| formula | case | method | remark | result |
|---|---|---|---|---|
| α-cristobalite SiO2(101) surface with 4.9 single silanol groups per nm² | C atom (in C4H12N2Si; bonded to 3 H and N; one of 4 alike) of the adsorbed product of the step O-SiH(NMe2)2* + H → O-Si(NMe2)2* + H2 (earlier: SiH(NMe2)3 binds at O-H and loses NMe2 as HNMe2), coverage 0.61 per nm² | PBEsol ΔSCF on r²SCAN+rVV10 geometries | not checked against measurements; the product may have lower forms | C 1s core-level shift relative to C bonded to 3 H and N in gas-phase SiH(NMe2)3 -0.03 eV |
| pristine Ru(0001) | C atom (bonded to 3 H and C; one of 2 alike) of intact adsorbed AlMe2(OiPr), coverage 0.99 per nm² | r²SCAN ΔSCF on r²SCAN+rVV10 geometries | not checked against measurements; at best metastable, as a reacted form is lower | core-level C 1s binding-energy shift (relative to C bonded to 3 H and C in gaseous AlMe2(OiPr), after adding the adsorbate-free surface's work function) -0.49 eV; initial-state part of the C 1s shift (relative to C bonded to 3 H and C in gaseous AlMe2(OiPr), after adding the adsorbate-free surface's work function) 1.41 eV; final-state (screening) part of the C 1s shift (relative to C bonded to 3 H and C in gaseous AlMe2(OiPr), after adding the adsorbate-free surface's work function) -1.90 eV |